Computed values

AlInO3 in R3c, (11-20) surface, 7.7 Å film
functional: r2SCAN
avg. NN distance rNN: 1.900 Å
slab thickness d between the centres of the outermost atoms: 6.982 Å
minimum distance between any two atoms: 1.795 Å

2H-WTe2 in P63/mmc, sheet, 3 layers
functional: rev-vdW-DF2
avg. NN distance rNN: 2.736 Å
thickness t measured between outermost atomic centres: 17.73 Å
average interlayer distance d: 7.045 Å

VGaC₂ in P6₃mc, hexagonal, (112̄0) face, film thickness 8.2 Å
functional: PBEsol
avg. NN distance rNN: 1.893 Å
slab thickness d between the centres of the outermost atoms: 6.839 Å
minimum distance between any two atoms: 1.805 Å

Mg3ZnO4 in P3m1, (11-20) surface, 8.0 Å film
functional: LDA
avg. NN distance rNN: 1.909 Å
slab thickness d between the centres of the outermost atoms: 6.420 Å
minimum distance between any two atoms: 1.844 Å

NiFeB₂ in P2₁/m, monoclinic, (010) face, film thickness 9.0 Å
functional: PBEsol
remark: doubtful
avg. NN distance rNN: 1.924 Å
slab thickness d between the centres of the outermost atoms: 7.451 Å
minimum distance between any two atoms: 1.759 Å

RbLi4La in P6/mmm, (11-20) surface, 7.8 Å film
functional: PBEsol
avg. NN distance rNN: 3.189 Å
slab thickness d between the centres of the outermost atoms: 6.166 Å
minimum distance between any two atoms: 2.898 Å

TaS2 in R-3m, sheet, 1 layer
functional: PBE+D3(BJ)
avg. NN distance rNN: 2.471 Å
thickness t measured between outermost atomic centres: 3.083 Å
lattice constant a: 3.344 Å

rutile GeO₂ in P4₂/mnm, tetragonal, (100) face, film thickness 13.3 Å
functional: PBEsol
avg. NN distance rNN: 1.872 Å
slab thickness d between the centres of the outermost atoms: 13.07 Å
minimum distance between any two atoms: 1.833 Å